| Compound | Symmetry | Case | Theory | Remark | Result |
|---|---|---|---|---|---|
| BaP3 | C2/m | Sn substituting for P (3-fold site), 1 in 24 | MS-B86bl | doubtful: it includes the strain energy of another functional's geometry | substitution energy 1.3 eV |
| CaAuSb(101̄0) surface | P6₃mc, No. 186 | 4.0 Å thick film | r2SCAN | - | ionization energy 3.6 eV |